Computed values

Substitutional lutetium on the calcium site (Lu_Ca) in GaAgCaSb₂ in P3m1, no. 156 (substituted fraction x = 1/6) was studied in PBEsol, where its electronic density of states near the Fermi level (within about 0.4 eV) equals 0.302 states/eV per atom.
WMoC2 in Pmm2 was studied in PBE, where its electronic density of states near the Fermi level (within about 0.4 eV) equals 0.190 states/eV per atom.
As measured, FeCo (Pm-3m) has an ordered moment of 3 μB (CuZn type, for Fe, ordered state). Within r2SCAN, B2 FeCo in Pm-3m, no. 221 is found to have an electronic density of states near the Fermi level (within about 0.4 eV) of 0.379 states/eV per atom, a spin polarization ratio near the Fermi energy of -28.36 % and a maximum local spin moment of 3.037 μ_B.
Within PBE, a neutral As-on-Sb antisite in InGaAsSb in R3m (28-atom cell) is found to have an electronic density of states near the Fermi level (within about 0.4 eV) of 0.108 states/eV per atom.
VTiGe₂ in Pmm2, no. 25 was studied in TPSS, where its electronic density of states near the Fermi level (within about 0.4 eV) equals 0.686 states/eV per atom.
Within PBE, a neutral bismuth monovacancy (V_Bi) (4-fold site) in BaPd₂SbBi in Pmm2, no. 25 (supercell size: 30 atoms) is found to have an electronic density of states near the Fermi level (within about 0.4 eV) of 0.542 states/eV per atom.
LiNa₂Te₃ in Cmcm, no. 63 was studied in PBE, where its electronic density of states near the Fermi level (within about 0.4 eV) equals 0.352 states/eV per atom.
Within LDA, AlNi₂As in Pmn2₁, no. 31 (-0.8% biaxial strain in the (001) plane, indexed on the ordered cell) is found to have an electronic density of states near the Fermi level (within about 0.4 eV) of 0.355 states/eV per atom.
A neutral N interstitial in Ni in Fm-3m (27-atom cell) was studied in PBE, where its electronic density of states near the Fermi level (within about 0.4 eV) equals 1.499 states/eV per atom, its spin polarization ratio near the Fermi energy equals -61.11 % and its maximum local spin moment equals 0.672 μ_B.
Within rev-vdW-DF2, TaV2B6 in R-3m is found to have an electronic density of states near the Fermi level (within about 0.4 eV) of 0.434 states/eV per atom and a highest Gamma-point phonon wavenumber of the calculated cell of 907.5 cm⁻¹.
Within PW91, a neutral niobium monovacancy (V_Nb) in WC-type NbN in P-6m2, no. 187 (supercell size: 36 atoms) is found to have an electronic density of states near the Fermi level (within about 0.4 eV) of 0.204 states/eV per atom.
P substituting for S (site 3 of 4) in ZrTiSe2S2 in P3m1 (1 in 12) was studied in PBE+D3(BJ), where its electronic density of states near the Fermi level (within about 0.4 eV) equals 0.318 states/eV per atom.
FeCoSi in P-3m1 (under -1.2% of biaxial strain in the (0001) plane (on the ordered crystal's own axes)) was studied in WC, where its electronic density of states near the Fermi level (within about 0.4 eV) equals 0.681 states/eV per atom, its spin polarization ratio near the Fermi energy equals -15.19 % and its maximum local spin moment equals 2.636 μ_B.
A neutral C interstitial in L12 PtNi3 in Pm-3m (32-atom cell) was studied in r2SCAN, where its electronic density of states near the Fermi level (within about 0.4 eV) equals 1.131 states/eV per atom, its spin polarization ratio near the Fermi energy equals -66.09 %, its net spin magnetic moment per cell equals 20.6 μ_B and its maximum local spin moment equals 0.943 μ_B.
Within BLYP, NbS in P-6m2, no. 187 is found to have an electronic density of states near the Fermi level (within about 0.4 eV) of 0.684 states/eV per atom.
Within r2SCAN+SOC, a neutral gallium monovacancy (V_Ga) (8-fold site) in Ga₄Ti₅ in P6₃/mcm, no. 193 (supercell size: 36 atoms) (remark: doubtful: the average over energy may be far from the value at the Fermi level itself, and can even change the other way) is found to have an electronic density of states near the Fermi level (within about 0.4 eV) of 0.990 states/eV per atom.
Within LDA, As substituting for N (site 3 of 3) in Ti3CN2 in P-1 (1 in 12) is found to have an electronic density of states near the Fermi level (within about 0.4 eV) of 0.359 states/eV per atom.
Within r2SCAN, Zn₃AgTiP₄ in P-43m, no. 215 (remark: doubtful) is found to have an electronic density of states near the Fermi level (within about 0.4 eV) of 0.376 states/eV per atom.
Si₂Ge₅C in P-42m, no. 111 was studied in PBE, where its electronic density of states near the Fermi level (within about 0.4 eV) equals 0.104 states/eV per atom, its arithmetic mean of the Voigt and Reuss shear moduli equals 55.40 GPa, its Hill-averaged Young's modulus equals 135.7 GPa, its mixing energy relative to Si₃Ge₅ and Ge₅C₃ in the P-43m structure equals 89.27 meV/atom, its Poisson's ratio (Voigt–Reuss–Hill average) equals 0.224 and its empirically estimated Vickers hardness equals 8.366 GPa.
Zr₆TaHfSi₈ in Pm, no. 6 was studied in rVV10, where its electronic density of states near the Fermi level (within about 0.4 eV) equals 0.321 states/eV per atom.
Within PBE, orthorhombic WTe₂ is found to have an electronic density of states near the Fermi level (within about 0.4 eV) of 0.284 states/eV per atom.
Neutral antisite aluminum on the iridium sublattice (Al_Ir) in B2 AlIr in Pm-3m, no. 221 (supercell size: 32 atoms) was studied in PBEsol (remark: doubtful), where its electronic density of states near the Fermi level (within about 0.4 eV) equals 0.257 states/eV per atom.
Within WC, Pt₂Th in Fd-3m, no. 227 is found to have an electronic density of states near the Fermi level (within about 0.4 eV) of 0.760 states/eV per atom.
Within PBEsol, substitutional titanium on the zirconium site (Ti_Zr) in B1 ZrC (substituted fraction x = 1/16) is found to have an electronic density of states near the Fermi level (within about 0.4 eV) of 0.158 states/eV per atom.